crystal, space group, case, functional, result
HfTa11Si24, C2, (21-1) surface, r²SCAN, E_surf 2.1 J m⁻²
Cu6TiO8, I422, -, r²SCAN, magnetic moment 0.0 μB/atom